{"compound": "dissociation of adsorbed CH3CH2OH into adsorbed CH3CHOH and H on CO-precovered Ir(111) (7.8 CO per nm²)", "system": "cell cross-section 1.03 nm^2", "method": "optB88-vdW//rev-vdW-DF2", "remark": "not checked against measurements; the layer rearranges into a higher form than its reference, and a lower one may exist", "surface reaction energy ΔE, each adsorbate in its own cell [eV]": 0.26}